ωB97M-V/SMD//B3LYP-D4 with no outer waters run on Y(NH2OH)(H2O)7³⁺ (aq), square antiprismatic, singlet, ligand bound by 1 O on N, protonated at amine N; ligand, in any protonation state: hydroxylamine finished: Wiberg bond order from Y to the ligand's O on N = 0.50, WBI_min(Y–OH2) = 0.28, largest Y–O(water) Wiberg bond index = 0.32